Simulation summary

We ran HSE06-D3(BJ)//r2SCAN+rVV10 on the reaction O-H* + Si3H8 → O-SiH2(SiH3)* + SiH4 (first ligand exchange) on amorphous SiO2 with 4.1 OH per nm² (1.45 nm² cell) (remark: one patch of a glass that a learned potential made) and found that its lowest unoccupied level of the slab (after the step, with any gaseous product gone, relative to vacuum) is -1.82 eV.